Calculated properties

crystal; space group; case; functional; result
W (tungsten); #229; ordered alloy with Ru on 1 of 16 W sites, charge-neutral W15Ru cell with Pm-3m symmetry; DFT (PBEsol); lattice constant a_avg expressed for the parent unit cell 3.146 Å
Ru; P63/mmc; ordered alloy with Re on 1 of 16 Ru sites, neutral Ru15Re cell of symmetry P-6m2; RPBE; "lattice constant a_avg expressed for the parent unit cell 2.738 Å; mean cell parameter c, normalised to the host cell 4.321 Å"
Mo (molybdenum); #229; ordered alloy with Nb on 1 of 16 Mo sites, charge-neutral Mo15Nb cell with Pm-3m symmetry; DFT (r2SCAN); lattice constant a_avg expressed for the parent unit cell 3.160 Å
Cu (copper); #225; ordered alloy with Ge on 1 of 16 Cu sites, charge-neutral Cu15Ge supercell (Im-3m); DFT (r2SCAN); lattice constant a_avg expressed for the parent unit cell 3.596 Å
InP (indium phosphide); #216; ordered alloy with Te on 1 of 8 P sites, modeled as electrically neutral In8P7Te in a F-43m cell; DFT (r2SCAN); lattice constant a_avg expressed for the parent unit cell 6.020 Å
TiN (titanium nitride); #225; ordered alloy with C on 1 of 8 N sites, neutral Ti8N7C cell of symmetry Fm-3m; DFT (PBEsol); lattice constant a_avg expressed for the parent unit cell 4.215 Å